Simulation summary

HSE06@PBE run on WMoO6 [Pmm2], -2% biaxial strain in the (010) plane finished: calculated E_g (direct) = 2.132 eV
DFT (LDA) run on KLaTi2O6 [I-42m, No. 121] finished: calculated E_g (direct) = 1.938 eV
HSE06@PBE run on Cs2S3 [Cmc21, No. 36] finished: calculated E_g (direct) = 2.452 eV
GW (G₀W₀@PBE) run on BaPbHf2O6 [Cm] finished: calculated E_g (direct) = 4.846 eV